gas-phase reaction TiCl4 + H2O → TiCl3(OH) + HCl by ωB97M-V//PBE0-D3(BJ) (remark: not checked against measurements; the barrier from the reactants' complex may be much higher) -> single-step enthalpy of the transition state relative to separated reactants at 298 K 40.9 kJ/mol, Gibbs free energy of activation at 298 K and 1 bar (one step, relative to separated reactants) 79 kJ/mol, Gibbs free energy of activation at 500 K and 1 bar (one step, relative to separated reactants) 106 kJ/mol, Gibbs free energy of activation at 700 K and 1 bar (one step, relative to separated reactants) 133 kJ/mol
gas-phase reaction Al(CH3CH(CH2)CH3)3 → AlH(CH3CH(CH2)CH3)2 + CH3C(CH2)CH3 by RPBE//PBE0-D3(BJ) (remark: the same calculation in ωB97M-V missed its lab check on main-group barriers) -> ΔH‡(298 K), single step 90.7 kJ/mol
gas-phase reaction Sb(OEt)3 → Sb(OH)(OEt)2 + C2H4 by ωB97M(2)//PBE0-D3(BJ) (remark: not checked against measurements) -> one-step activation enthalpy at 298 K 251.5 kJ/mol
gas-phase ligand exchange between SiHCl₃ and Zn(C₂H₅)₂ to form SiHCl₂CH₂CH₃ and Zn(C₂H₅)Cl by ωB97M-V//ωB97X-D3(BJ) (remark: not checked against measurements) -> ΔH‡(298 K) relative to separated reactants on the singlet surface 66.5 kJ/mol
the gas-phase reaction NiI2 + SiH4 → NiHI + SiH3I by ωB97M-V//PBE0-D3(BJ) (remark: not checked against measurements; the saddle lies below the separated products; oxidative addition wasn't searched) -> single-step enthalpy of the transition state relative to separated reactants at 298 K 68.8 kJ/mol, Gibbs free energy of activation at 298 K and 1 bar (one step, relative to separated reactants) 102 kJ/mol, Gibbs free energy of activation at 500 K and 1 bar (one step, relative to separated reactants) 125 kJ/mol, Gibbs free energy of activation at 700 K and 1 bar (one step, relative to separated reactants) 147 kJ/mol
gas-phase abstraction reaction of H atoms with MoCl₄ to give MoCl₃ and HCl by PBE0-D3(BJ)//ωB97X-D3(BJ) (remark: the same calculation in ωB97M-V missed its lab check on activation energies) -> enthalpic barrier on the quartet potential energy surface at 298 K with respect to infinitely separated reactants -12.0 kJ/mol
bimolecular gas-phase addition step H₂ + MoO₂I₂ → Mo(OH)₂I₂ by PBE0-D3(BJ)//ωB97X-D3(BJ) (remark: not checked against measurements) -> ΔH‡(298 K) relative to separated reactants on the singlet surface 198.0 kJ/mol
the gas-phase reaction Pt(MeCp)Me3 + H2 → Pt(MeCp)HMe2 + CH4 by ωB97M(2)//PBE0-D3(BJ) (remark: not checked against measurements; oxidative addition wasn't searched) -> single-step enthalpy of the transition state relative to separated reactants at 298 K 192.8 kJ/mol
gas-phase reaction CF2CCHC(CF2)OH → CF2CCCCF2 + H2O by ωB97M-V//PBE0-D3(BJ) (remark: this method missed its lab check on main-group barriers) -> ΔH‡(298 K), single step 336.3 kJ/mol
the gas-phase reaction BMe3 + H2O → BMe2(OH) + CH4 by ωB97M-V//PBE0-D3(BJ) (remark: not checked against measurements; the barrier from the reactants' complex may be much higher) -> single-step enthalpy of the transition state relative to separated reactants at 298 K 88.0 kJ/mol, Gibbs free energy of activation at 298 K and 1 bar (one step, relative to separated reactants) 137 kJ/mol, Gibbs free energy of activation at 500 K and 1 bar (one step, relative to separated reactants) 168 kJ/mol, Gibbs free energy of activation at 700 K and 1 bar (one step, relative to separated reactants) 198 kJ/mol
the gas-phase reaction Sn(NEtMe)2 → Sn(NHMe)(NEtMe) + C2H4 by ωB97M(2)//PBE0-D3(BJ) (remark: not checked against measurements) -> one-step activation enthalpy at 298 K 267.3 kJ/mol
gas-phase ligand exchange between NbF₅ and SiH(CH₃)₃ to form NbHF₄ and SiF(CH₃)₃ by PBE0-D3(BJ)//ωB97X-D3(BJ) (remark: not checked against measurements) -> ΔH‡(298 K) relative to separated reactants on the singlet surface 49.9 kJ/mol
gas-phase reaction Bi(OEt)3 → BiH(OEt)2 + MeCHO by ωB97M-V//PBE0-D3(BJ) (remark: not checked against measurements) -> one-step activation enthalpy at 298 K 158.3 kJ/mol, one-step Gibbs energy of the transition state relative to the reactants at 298 K and 1 bar 162 kJ/mol, one-step Gibbs energy of the transition state relative to the reactants at 500 K and 1 bar 164 kJ/mol, one-step Gibbs energy of the transition state relative to the reactants at 700 K and 1 bar 166 kJ/mol
gas-phase reaction Zr(NHEt)(NMe2)3 → ZrH(NMe2)3 + HN=CHMe by ωB97M(2)//PBE0-D3(BJ) (remark: not checked against measurements; the saddle lies below the separated products) -> one-step activation enthalpy at 298 K 160.2 kJ/mol
the gas-phase oxidative addition WCp2 + H2O → WHCp2(OH) by ωB97M-V//ωB97X-D3(BJ) (remark: this method missed its lab check on activation energies; strong spin-orbit coupling is left out) -> ΔH‡(298 K) relative to separated reactants on the triplet surface 131.4 kJ/mol
gas-phase reaction HfCpCl3 + SiH(OSiH3)3 → HfHCl3 + Si(OSiH3)3(cyclo[CHCHCHCHCH]), second reactant: a molecular model of a hydride; surface modeled: silica by PW6B95-D3(BJ)//ωB97X-D3(BJ) (remark: not checked against measurements; the saddle lies below the separated products; another of the model's groups binds in the highest saddle, which may lie too low) -> ΔH‡(298 K) relative to separated reactants on the singlet surface 122.3 kJ/mol